r²SCAN with HSE06 band edges run on Ba2CaWO6 (I4/m), Tm on Ca's site, in the growth that favours it most (remark: further charges may be stable) finished: ΔEf(q = +1) with the Fermi energy at the VBM = -3.95 eV, ΔEf(q = 0) with the Fermi energy at the VBM = 0.01 eV
r²SCAN with HSE06 band edges run on Tm₄O₄(BO₃)Cl (P2₁/c, #14), vacant B site (VB), in the growth regime where the defect forms most readily finished: ΔEf(q = +2) with the Fermi energy at the VBM = 1.64 eV, ΔEf(q = +1) with the Fermi energy at the VBM = 2.17 eV, ΔEf(q = 0) with the Fermi energy at the VBM = 3.60 eV, ΔEf(q = -1) with the Fermi energy at the VBM = 5.63 eV, ΔEf(q = -2) with the Fermi energy at the VBM = 8.98 eV, ΔEf(q = -3) with the Fermi energy at the VBM = 11.52 eV